1. SnGe3RuP4 [P1, no. 1]: HSE06 mean distance from Sn to its 4 nearest neighbours 2.488 Å